First-principles data

- bare Ir(111) surface, C atom (bonded to N and 3 C; one of 2 alike) of intact adsorbed W(NtBu)2(NMe2)2, coverage 0.63 × 10¹⁴ cm⁻²: r2SCAN+rVV10 C–N bond length 1.44 angstrom, smallest bonded C–C distance 1.53 angstrom, length of the longest carbon–carbon bond 1.54 angstrom, z coordinate relative to the highest non-hydrogen atom of the slab without adsorbate 5.3 angstrom
- α-cristobalite SiO$_2$(101) surface with 4.9 single silanol groups per nm², C atom (in a molecule with no bond to the surface; bonded to N and 3 C; one of 2 alike) of intact adsorbed Mo(NtBu)2(NMe2)2, coverage 0.61 × 10¹⁴ cm⁻²: r2SCAN+rVV10 C–N bond length 1.46 angstrom, r(C-C) 1.53 angstrom, z coordinate relative to the highest non-hydrogen atom of the slab without adsorbate 2.8 angstrom